[PBE] Al8P7Sb [R3m]: density of states within about 0.4 eV of the Fermi level = 0.044 states/eV per atom
[TPSS] MnFe2Pd2Ni7 [Pmm2], -1.6% uniaxial strain along [010]: density of states within about 0.4 eV of the Fermi level = 0.709 states/eV per atom, spin polarisation near the Fermi level = -46.44 %, largest spin moment on one atom = 3.617 μB